DFT-r2SCAN predicts that Ga₂Y₄C (I4/mmm) has a formation energy of -0.55 eV per atom.

r2SCAN+rVV10 predicts that ZrLaSb (I4/mmm) has a mean Bader basin volume (La) of 26.8 Å³, a mean Bader basin volume (Zr) of 21.0 Å³ and a mean Bader basin volume (Sb) of 36.0 Å³.

r2SCAN+rVV10 predicts that K(NH3)2I (C2/c) has a mean Bader charge (K) of 0.84 e, a mean Bader charge (N) of -1.18 e, a mean Bader charge (H) of 0.38 e and a mean Bader charge (I) of -0.76 e.

DFT-r2SCAN predicts that AlNi₃CaB (P6/mmm) has a permittivity at 633 nm (ε1) of -5.9 and a permittivity at 633 nm (ε2) of 17.

DFT-r2SCAN gives InAuPt₂ (I4/mmm) a bulk modulus of 188 GPa.

DFT-r2SCAN gives AuLi₃Se₂ (Ibam) an electron effective mass of 0.46 electron masses.

DFT-r2SCAN gives SrCaRuO4 (I4mm) an electrons per atom (filled shells, Ru 4d) of 5.9, a band centre from the Fermi level (filled shells, Ru 4d) of -4.12 eV, an electrons per atom (filled shells, O 2p) of 5.1 and a band centre from the Fermi level (filled shells, O 2p) of -3.97 eV.

DFT-r2SCAN predicts that SnPt₆Sr₂Si (C2/m) has a states at the Fermi level per eV per atom of its element (Sr 4d) of 0.14, a states at the Fermi level per eV per atom of its element (Pt 5d) of 0.20, a states at the Fermi level per eV per atom of its element (Sn 5s) of 0.027, a states at the Fermi level per eV per atom of its element (Sn 5p) of 0.33 and a states at the Fermi level per eV per atom of its element (Si 3p) of 0.25.